Crystal  Space group  System  Functional  Remark  Cl nearest-neighbour distance at the dislocation core (q = +1) [Å]  Löwdin Q(Cl), core site, charge state +1 [e]  Core-centre distance of the minimum-energy site, charge +1 [Å]  Excess Voronoi volume, in the undecorated dislocation core, of the lowest-energy site for defect charge +1 [%]
Si  Fd-3m, no. 227  chlorine interstitial at the Lomer edge dislocation, Burgers vector 1/2⟨110⟩, line along ⟨110⟩, glide plane (001), core structure: 5/7 ring, one defect per 15.4 Å of line  DFT (r2SCAN)  the crystal between the cell's cores is strongly sheared  2.21  -0.06  1.8  10.2